Computed values

r²SCAN gives Pd2Ca8Sb (C2/m, monoclinic) a density of states at the Fermi energy of 0.55 per eV per atom.

r²SCAN predicts that ZrCu2Zn9 (I41/amd) has a density of states at the Fermi energy of 0.17 per eV per atom.

r²SCAN predicts that Ga2In2Pt4Ba3 (P-3m1, trigonal) has a density of states at the Fermi energy of 0.53 per eV per atom.

r2SCAN+U predicts that IrCr2MnO8 (Cmmm, orthorhombic) has a density of states at the Fermi energy of 0.25 per eV per atom.

r²SCAN predicts that Pt6Ni2Co (P-1, triclinic) has a density of states at the Fermi energy of 0.92 per eV per atom.

r²SCAN predicts that Pt14PdMo (P4/mmm, tetragonal) has a density of states at the Fermi energy of 1.34 per eV per atom.

r2SCAN+rVV10 predicts that Ga2AgTe4 (P-42m, tetragonal) has a density of states at the Fermi energy of 0.43 per eV per atom.

r²SCAN predicts that Rh3Ca4 (C2/c, monoclinic) has a density of states at the Fermi energy of 0.66 per eV per atom.

r²SCAN gives V2IrSrO8 (P-3m1, trigonal) a density of states at the Fermi energy of 0.32 per eV per atom.

r²SCAN gives Pd4Ti3P4 (Pm, monoclinic) a density of states at the Fermi energy of 0.19 per eV per atom.

r²SCAN predicts that Ni3S2 (Cmcm, orthorhombic) has a density of states at the Fermi energy of 0.50 per eV per atom.

r2SCAN+rVV10 predicts that La2GeS (R-3m, rhombohedral) has a density of states at the Fermi energy of 0.23 per eV per atom.

r²SCAN gives CaEuAu2In4 (Amm2) a density of states at the Fermi energy of 0.37 per eV per atom.

r²SCAN gives GaZn2Cu6 (C2/m, monoclinic) a density of states at the Fermi energy of 0.26 per eV per atom.

r²SCAN predicts that SnZnMg2 (P4/mmm, tetragonal) has a density of states at the Fermi energy of 0.31 per eV per atom.

r²SCAN gives Ni6Ge2B (P-62m, hexagonal) a density of states at the Fermi energy of 0.48 per eV per atom.

r²SCAN gives ReV2Si (Ama2, orthorhombic) a density of states at the Fermi energy of 0.50 per eV per atom.

r²SCAN gives Sc5Ga3 (C2/m) a density of states at the Fermi energy of 0.80 per eV per atom.

r²SCAN gives ZnNiSi (Pnma, orthorhombic) a density of states at the Fermi energy of 0.28 per eV per atom.

r²SCAN predicts that MgAg3Ga (P21/c) has a density of states at the Fermi energy of 0.27 per eV per atom.

r²SCAN gives NbIr5 (Cmmm) a density of states at the Fermi energy of 0.57 per eV per atom.

r²SCAN predicts that TaCrP (P-62m) has a density of states at the Fermi energy of 0.48 per eV per atom.

r²SCAN gives Co2VTa (P4/mmm, tetragonal) a density of states at the Fermi energy of 0.47 per eV per atom.

r²SCAN gives VNb4Ti (P-1, triclinic) a density of states at the Fermi energy of 1.32 per eV per atom.

r²SCAN predicts that In4IrRh3 (P4/mmm, tetragonal) has a density of states at the Fermi energy of 0.28 per eV per atom.

r²SCAN gives AuMoTa2 (P4/mmm, tetragonal) a density of states at the Fermi energy of 0.70 per eV per atom.

r²SCAN predicts that ZnY3Si2 (Pnma, orthorhombic) has a density of states at the Fermi energy of 0.44 per eV per atom.

r²SCAN gives In3Pd4Y2 (Cmce, orthorhombic) a density of states at the Fermi energy of 0.51 per eV per atom.

r²SCAN predicts that IrYCa (F-43m, cubic) has a density of states at the Fermi energy of 0.093 per eV per atom.

r²SCAN gives CuCoZr4As2 (Pm, monoclinic) a density of states at the Fermi energy of 0.59 per eV per atom.

r²SCAN gives InAgMg6 (P-6m2, hexagonal) a density of states at the Fermi energy of 0.29 per eV per atom.

r²SCAN predicts that Ga6Au2LaBa3 (P6/mmm, hexagonal) has a density of states at the Fermi energy of 0.71 per eV per atom.